Simulation summary

Sc₃HfIr₁₂ (#123); r²SCAN; Re ε_r at 633 nm wavelength: -6.8; imaginary part of the dielectric function at 633 nm: 28